formula, space group, system, functional, remark, result, expt.
AuRh2Hf2, P4/mbm, -, PET-OMat-S (machine-learned potential), -, volume 18 Å^3/atom, -
MnW3V4, P4/mmm, -, DFT-r2SCAN, -, a-axis lattice constant 3.018 angstrom; lattice parameter c 12.11 angstrom; density ρ 12.20 g/cc; average nearest-neighbor distance 2.602 angstrom; shortest interatomic distance 2.549 angstrom, -
Ni4Pt3PdCo, Fmm2, -, DFT-HSE06, -, magnetic moment per atom 0.8 μB per atom, -
Zn6S5Se, Pm, "neutral S self-interstitial, 24-atom supercell, referenced to the pure elements", mBEEF, doubtful: it includes the strain energy of another functional's geometry, E_form 2.7 eV, -
silver gallium ditelluride, R3m, "(11-20) surface, 6.7 Å thick", HISS+SOC, -, calculated smallest valence-to-conduction band gap at the same k-point 1.180 eV, "bulk AgGaTe2 (chalcopyrite, I-42d): band gap 1.31 eV (300 K, direct)"
Al4CdSb4S, R3m, "(11-20) surface, 6.5 Å thick", DFT-HSE06, -, VBM depth below vacuum 5.4 eV, -
CuAsO2, P-1, "two-dimensional crystal, layer count 1", r2SCAN+D3(BJ), -, energy of cleavage 0.4 J/m2, -
Zr2Hf2MgN5, Cm, -, MS-B86bl, doubtful: it includes the strain energy of another functional's geometry, ΔE_mix vs. I4/m MgHf4N5 and I4/m MgZr4N5 -0.701 meV atom⁻¹, -